Calculated properties

PET-OMAD-S (machine-learned potential) gives Sn2SSe (R-3m) (R-3m order with 50% unlike pairs) a relative energy vs. the R-3m ordering with 12% heteroatomic pairs of 0.266 meV per atom.